First-principles data

| Formula | Symmetry | Case | Method | Formation energy E_f [eV] |
|---|---|---|---|---|
| triclinic LaCuW₂O₈ | P1̄, triclinic | point defect V_O×, O-rich chemical potentials | r2SCAN | 4.67 |
| monoclinic Cs₂SiB₄O₉ | C2, monoclinic | point defect V_O×, O-rich chemical potentials | r2SCAN | 5.62 |
| monoclinic Bi₃InTe₆ | Cm, monoclinic | point defect V_Te×, Te-rich chemical potentials | r2SCAN+rVV10 | 1.60 |
| orthorhombic GdYFe₂O₆ | Pmc2₁, orthorhombic | point defect V_Y×, Y-rich chemical potentials | r2SCAN | 10.40 |
| 1T-ZrS2 | P-3m1 | neutral S vacancy, S-rich | r2SCAN+rVV10 | 3.59 |
| orthorhombic MgIrO₄ | Cmmm, orthorhombic | point defect V_O×, O-rich chemical potentials | r2SCAN | 1.96 |
| orthorhombic V₂MoO₈ | Cmm2, orthorhombic | point defect Vac_O×, O-rich chemical potentials | r2SCAN+rVV10 | 0.47 |
| monoclinic Li₃W₄O₄(PO₄)₅ | Cc, monoclinic | point defect V_O×, O-rich chemical potentials | r2SCAN+U | 4.16 |
| orthorhombic Cu₂ZnSiSe₄ | Pmn2₁, orthorhombic | point defect V_Cu×, Cu-rich chemical potentials | PBEsol | -0.03 |
| rhombohedral Pb₄Ti₃TeO₁₃ | R3m, rhombohedral | point defect V_O×, O-rich chemical potentials | r2SCAN+U | 2.81 |
| UPtZn | Pnma | neutral Zn vacancy, Zn-rich | r2SCAN | 1.49 |
| orthorhombic LiCaAs | Pnma, orthorhombic | point defect V_Ca×, Ca-rich chemical potentials | r2SCAN | 3.77 |